{"compound": "Σ39 (111) twist grain boundary in fcc Rh", "method": "r2SCAN", "nearest-neighbour Rh–Rh spacing (minimum) [angstrom]": 2.47}